{"compound": "MoPd₂Si₃", "space_group": "Pmc2₁", "method": "r²SCAN", "worst-axis ρ_0λ [×10⁻¹⁶ Ω m²]": 48.8}
{"compound": "Zr₄V₃WFe₄", "space_group": "Amm2", "method": "r²SCAN", "worst-axis ρ_0λ [×10⁻¹⁶ Ω m²]": 104}